{"compound": "monoclinic Fe4ZnGa(110) surface", "space_group": "#12", "system": "t_film = 3.5 Å", "method": "r2SCAN", "surface energy γ [J/m²]": 2.4}
{"compound": "trigonal Hf2ZrC2N(11-20) surface", "space_group": "#156", "system": "t_film = 6.5 Å", "method": "r2SCAN+SOC", "remark": "doubtful: it includes the strain energy of another functional's geometry", "surface energy γ [J/m²]": 3.4}
{"compound": "Pt4Cu3", "space_group": "I4/mmm", "system": "(100) surface, 6.8 Å film", "method": "TM", "remark": "doubtful: it includes the strain energy of another functional's geometry", "surface energy γ [J/m²]": 2.4}
{"compound": "ScTa2Ru", "space_group": "Immm", "system": "(010) surface, 9.0 Å film", "method": "r2SCAN", "surface energy γ [J/m²]": 2.2}
{"compound": "monoclinic Ti2TaW2Mo4(100) surface", "space_group": "#12", "system": "t_film = 12.7 Å", "method": "LDA", "remark": "doubtful: it includes the strain energy of another functional's geometry", "surface energy γ [J/m²]": 3.6}
{"compound": "orthorhombic ZrAuAl2(100) surface", "space_group": "#63", "system": "t_film = 10.2 Å", "method": "HSE06", "remark": "doubtful: it includes the strain energy of another functional's geometry", "surface energy γ [J/m²]": 1.7}
{"compound": "Sc3Pt2Ag3", "space_group": "P-62m", "system": "(10-10) surface, 12.5 Å film", "method": "PBEsol", "surface energy γ [J/m²]": 1.8}
{"compound": "trigonal Sc2Zn2O5(10-10) surface", "space_group": "#164", "system": "t_film = 11.0 Å", "method": "SevenNet-l3i5 (machine-learned potential)", "surface energy γ [J/m²]": 1.1}
{"compound": "MoNiB2", "space_group": "P21/m", "system": "(010) surface, 12.1 Å film", "method": "LDA", "remark": "doubtful: it includes the strain energy of another functional's geometry", "surface energy γ [J/m²]": 3.7}
{"compound": "rhombohedral ScPt4Al3(11-20) surface", "space_group": "#166", "system": "t_film = 10.7 Å", "method": "r2SCAN+rVV10+SOC", "remark": "doubtful: it includes the strain energy of another functional's geometry", "surface energy γ [J/m²]": 1.9}
{"compound": "trigonal ordered W0.5Mo0.5AlN2(11-20) surface", "space_group": "#156", "system": "t_film = 4.5 Å", "method": "PBEsol", "surface energy γ [J/m²]": 1.9}
{"compound": "monoclinic Ti6CN3(100) surface", "space_group": "#11", "system": "t_film = 8.0 Å", "method": "SCAN+rVV10", "remark": "doubtful: it includes the strain energy of another functional's geometry", "surface energy γ [J/m²]": 2.8}
{"compound": "NiPS", "space_group": "P21/c", "system": "(100) surface, 11.0 Å film", "method": "HSE06", "remark": "doubtful: it includes the strain energy of another functional's geometry", "surface energy γ [J/m²]": 0.2}
{"compound": "orthorhombic HfZrSn(001) surface", "space_group": "#62", "system": "t_film = 13.6 Å", "method": "HSE06", "remark": "doubtful: it includes the strain energy of another functional's geometry", "surface energy γ [J/m²]": 1.8}
{"compound": "orthorhombic Cd3SSeTe(100) surface", "space_group": "#44", "system": "t_film = 4.4 Å", "method": "WC", "remark": "doubtful: it includes the strain energy of another functional's geometry", "surface energy γ [J/m²]": 0.3}
{"compound": "tetragonal MnCo4(110) surface", "space_group": "#87", "system": "t_film = 11.6 Å", "method": "PET-OMat-S (machine-learned potential)", "surface energy γ [J/m²]": 2.7}
{"compound": "monoclinic Ca3YHf2As6(010) surface", "space_group": "#12", "system": "t_film = 11.9 Å", "method": "MS0", "remark": "doubtful: it includes the strain energy of another functional's geometry", "surface energy γ [J/m²]": 1.1}
{"compound": "monoclinic PdAu2Sn6(100) surface", "space_group": "#12", "system": "t_film = 10.1 Å", "method": "vdW-DF-cx", "remark": "doubtful: it includes the strain energy of another functional's geometry", "surface energy γ [J/m²]": 0.9}
{"compound": "trigonal Au4In3Sb3(11-20) surface", "space_group": "#156", "system": "t_film = 9.1 Å", "method": "HSE06", "remark": "doubtful: it includes the strain energy of another functional's geometry", "surface energy γ [J/m²]": 0.5}
{"compound": "cubic CuGaGe(110) surface", "space_group": "#216", "system": "t_film = 4.1 Å", "method": "LDA", "remark": "doubtful: it includes the strain energy of another functional's geometry", "surface energy γ [J/m²]": 1.0}
{"compound": "tetragonal Ca2Rh(101) surface", "space_group": "#140", "system": "t_film = 11.5 Å", "method": "r2SCAN+SOC", "surface energy γ [J/m²]": 0.7}
{"compound": "tetragonal SrSc2In3(101) surface", "space_group": "#123", "system": "t_film = 13.8 Å", "method": "MACE-MPA-0 (machine-learned potential)", "surface energy γ [J/m²]": 0.9}
{"compound": "SrFeB", "space_group": "P4/nmm", "system": "(100) surface, 7.4 Å film", "method": "optB88-vdW", "remark": "doubtful: it includes the strain energy of another functional's geometry", "surface energy γ [J/m²]": 1.5}
{"compound": "monoclinic BaAgI3(001) surface", "space_group": "#12", "system": "t_film = 20.3 Å", "method": "optB88-vdW", "remark": "doubtful: it includes the strain energy of another functional's geometry", "surface energy γ [J/m²]": 0.3}
{"compound": "rhombohedral MgYPd4Sn2(10-10) surface", "space_group": "#166", "system": "t_film = 5.3 Å", "method": "optPBE-vdW", "remark": "doubtful: it includes the strain energy of another functional's geometry", "surface energy γ [J/m²]": 1.1}
{"compound": "tetragonal Ti6RuFe(100) surface", "space_group": "#139", "system": "t_film = 4.2 Å", "method": "HSE06", "remark": "doubtful: it includes the strain energy of another functional's geometry", "surface energy γ [J/m²]": 2.1}
{"compound": "monoclinic V9Mo2(110) surface", "space_group": "#12", "system": "t_film = 11.9 Å", "method": "HISS", "remark": "doubtful: it includes the strain energy of another functional's geometry", "surface energy γ [J/m²]": 3.0}
{"compound": "CoAg2Cu3", "space_group": "P-3m1", "system": "(10-10) surface, 9.2 Å film", "method": "LDA", "remark": "doubtful: it includes the strain energy of another functional's geometry", "surface energy γ [J/m²]": 1.6}
{"compound": "cubic BaSrAgBi(110) surface", "space_group": "#216", "system": "t_film = 8.6 Å", "method": "PET-OMat-S (machine-learned potential)", "surface energy γ [J/m²]": 0.4}
{"compound": "orthorhombic NbAu(100) surface", "space_group": "#67", "system": "t_film = 3.6 Å", "method": "r2SCAN+D3(BJ)", "surface energy γ [J/m²]": 2.2}
{"compound": "monoclinic TiAlNb2C4(010) surface", "space_group": "#12", "system": "t_film = 6.2 Å", "method": "HSE06", "remark": "doubtful: it includes the strain energy of another functional's geometry", "surface energy γ [J/m²]": 3.3}
{"compound": "tetragonal Pt2CuZn(100) surface", "space_group": "#139", "system": "t_film = 4.0 Å", "method": "HSE06", "remark": "doubtful: it includes the strain energy of another functional's geometry", "surface energy γ [J/m²]": 1.8}